Compound; Space group; Functional; E_form [eV/atom]
GeSi9; P-4; DFT-r2SCAN; 0.0